Calculated properties

HSE06 hybrid DFT run on β-Ga₂O₃, Ca–Cl complex (CaGa–ClO), charge +2, spin 1, on the Ga site with 4 O at a mean 1.84 Å and the O site with 3 Ga at a mean 1.91 Å, about C1 symmetry, nucleus: Cl with 2 Ga at 2.36 Å and 1 Ca at 2.60 Å, part of the defect, 3.13 Å from the atom with the most spin finished: ³⁵Cl nuclear quadrupole coupling constant e²qQ/h = 14.6 MHz, η_EFG = 0.18, spin-up minus spin-down electron count in the atom's Voronoi cell = 0.008 electrons, atomic p spin population ρp (PAW sphere) = 0.007 electrons
HSE06 hybrid DFT run on 4H-SiC (space group P63mc), C on Si's site next to Cl on C's site, 4H polytype, charge +2, spin 1/2, on the hexagonal site of Si and the quasi-cubic site of C, about Cs symmetry, nucleus: Cl with 3 Si at 2.22 to 2.27 Å and 1 C at 2.53 Å, part of the defect, 2.53 Å from the atom with the most spin finished: ³⁵Cl nuclear quadrupole coupling constant e²qQ/h = 25.3 MHz, η_EFG = 0.08, spin-up minus spin-down electron count in the atom's Voronoi cell = 0.023 electrons, s-orbital spin population in the atom's PAW sphere = 0.006 electrons, atomic p spin population ρp (PAW sphere) = 0.005 electrons, integrated d spin density inside the atomic PAW sphere = 0.003 electrons
PBEsol on HSE06 geometries run on alpha-Al₂O₃, C–Cl complex (CO–ClO), charge 0, spin 1/2, about C1 symmetry, nucleus: Cl with 4 Al at 2.15 to 2.28 Å, part of the defect, 2.62 Å from the atom with the most spin finished: ³⁵Cl nuclear quadrupole coupling constant e²qQ/h = 13.0 MHz, spin-up minus spin-down electron count in the atom's Voronoi cell = 0.065 electrons
HSE06 hybrid DFT run on monoclinic ZrO₂ (space group P2₁/c, No. 14), Cl–Ge complex (ClO–GeZr), charge 0, spin 1/2, on the O site with 3 Zr at a mean 2.09 Å, about C1 symmetry, nucleus: Cl with 1 Ge at 2.43 Å, 2 Zr at 2.44 to 2.53 Å and 2 O at 2.71 to 2.72 Å, part of the defect, 2.43 Å from the atom with the most spin (remark: this charge is never the stable one) finished: ³⁵Cl nuclear quadrupole coupling constant e²qQ/h = -12.3 MHz, η_EFG = 0.65, spin-up minus spin-down electron count in the atom's Voronoi cell = 0.093 electrons, s-orbital spin population in the atom's PAW sphere = 0.011 electrons, atomic p spin population ρp (PAW sphere) = 0.051 electrons, integrated d spin density inside the atomic PAW sphere = 0.012 electrons